1. Ca3Cu2Zn2As4 (calcium copper zinc arsenide) (P-3m1, #164), Cu vacancy: DD-RSH-CAM (0/-) charge transition level above the VBM 0.00 eV, (0/-) charge transition level below the CBM 0.77 eV
2. RbNiBr3 (P63/mmc), (21-30) surface, ending in half a plane of Br over Br (out of RbBr), Rb (out of RbBr), half a plane of Br, 2 Ni, 2 Br, RbBr, RbBr, 2 Br and 2 Ni, from the bulk band edges: DFT-HSE06 ionization potential 7.1 eV
3. Cu2ZnSi0.25Ge0.75S4 (Pmn21, #31), random solid solution: DFT-r2SCAN mean atomic volume 18 Å3/atom
4. Sr2In2O5 (C2/m), Sr vacancy, in the growth that favours it most: r2SCAN with HSE06 band edges (remark: further charges may be stable) defect formation energy E^f for a mid-gap Fermi level 1.82 eV
5. β-gallium sesquioxide, diffusion of the Zr_Ga-V_Ga complex, 2- charge state: DFT-HSE06 (remark: r2SCAN's barrier changed by -0.36 eV from the smaller supercell to the larger, so it may not be converged in the cell's size; r2SCAN's value in the smaller cell, where this and the later corrections are taken, differs from the larger cell's by 0.36 eV; this method missed its lab check) diffusion barrier along [0 1 0] 2.28 eV
6. GeAsSe (Pnna, #52), interstitial H, optimal growth conditions for forming the defect: r2SCAN+rVV10 with HSE06 band edges formation energy (charge +1, Fermi level at VBM) 0.24 eV, formation energy (charge 0, Fermi level at VBM) 2.04 eV, formation energy (charge -1, Fermi level at VBM) 3.44 eV
7. InSe2 (indium selenide) (C2/m, #12), (001) surface, outermost layer Se, subsurface In: r2SCAN+rVV10 outward shift δz of outer Se atoms with respect to mid-slab 0.00 angstrom
8. kyanite (Al2SiO5), (100) surface, outermost layer O (out of AlO), subsurface Al (out of AlO) and O, from the bulk band edges: DFT-HSE06 conduction band minimum below the vacuum level 1.6 eV
9. geikielite (magnesium titanium trioxide), Pm at the Mg position: r2SCAN with HSE06 band edges (remark: further charges may be stable; 4f levels left out) (+/0) charge transition level above the VBM 4.21 eV, (+/0) charge transition level below the CBM 1.10 eV
10. LaRu2GeP (I4mm, #107), (101) surface, outermost layer Ge, subsurface Ru: DFT-r2SCAN workfunction 4.6 eV
11. Ag2Ga2TeS3 (C2), Ag vacancy, in the growth that favours it most: r2SCAN with HSE06 band edges (remark: further charges may be stable) defect formation energy E^f for a mid-gap Fermi level 0.20 eV
12. ZrFe6P4 (P-6m2), (0001) surface, ending in Fe3P3 over ZrFe3P: DFT-r2SCAN workfunction 4.8 eV